[PBEsol] FeNiBP (space group Pm), at 4 GPa: density of states within about 0.2 eV of the Fermi level = 0.568 states/eV per atom